Computed values

Within r²SCAN, Zr3Co2 (space group No. 71) is found to have an electrons per atom (filled shells, Zr 4d) of 3.1, a band centre from the Fermi level (filled shells, Zr 4d) of -1.98 eV, an electrons per atom (filled shells, Co 3d) of 7.9 and a band centre from the Fermi level (filled shells, Co 3d) of -1.95 eV.
FeIr2 (space group I4/mmm) was studied in r²SCAN, where its states at the Fermi level equals 0.85 per eV per atom.
Within HSE06, Fe4OF7 (space group Cm) is found to have a computed band gap of 1.74 eV.
La5Cu2 (space group C2/c) was studied in r²SCAN, where its electrons per atom (filled shells, La 5d) equals 2.3, its band centre from the Fermi level (filled shells, La 5d) equals -1.22 eV, its electrons per atom (filled shells, La 4f) equals 0.1, its band centre from the Fermi level (filled shells, La 4f) equals -1.07 eV, its electrons per atom (filled shells, Cu 3d) equals 9.6 and its band centre from the Fermi level (filled shells, Cu 3d) equals -3.36 eV.
Cu2Ge (space group No. 129) was studied in r²SCAN, where its volume equals 13.6 Å³/atom.
Na4Al3Cr(P2O7)4 (space group No. 1) was studied in r2SCAN+U, where its energy above hull equals 1 meV/atom and its density equals 3.15 g/cm³.
Within r²SCAN, La3TeO7 (space group No. 63) is found to have an electrons per atom (filled shells, La 5d) of 1.1, a band centre from the Fermi level (filled shells, La 5d) of -4.36 eV, an electrons per atom (filled shells, La 4f) of 0.2, a band centre from the Fermi level (filled shells, La 4f) of -3.39 eV, an electrons per atom (filled shells, Te 5s) of 1.2 and a band centre from the Fermi level (filled shells, Te 5s) of -9.77 eV.
Sr2Ga3Al4Ge (space group No. 115) was studied in r²SCAN, where its mean Bader charge (Sr) equals 1.36 e, its mean Bader charge (Ga) equals -1.74 e, its mean Bader charge (Al) equals 1.02 e and its mean Bader charge (Ge) equals -1.59 e.